Calculated properties

At the r2SCAN+rVV10 level, melt-quenched amorphous O60Li20Nb20 (remark: a learned potential made the glass) shows a harmonic phonon specific heat at 100 K of 0.244 kJ/(kg K), a harmonic phonon specific heat at 150 K of 0.381 kJ/(kg K), a harmonic phonon specific heat at 200 K of 0.486 kJ/(kg K), a harmonic phonon specific heat at 250 K of 0.565 kJ/(kg K), a harmonic phonon specific heat at 300 K of 0.624 kJ/(kg K) and a harmonic phonon specific heat at 400 K of 0.700 kJ/(kg K).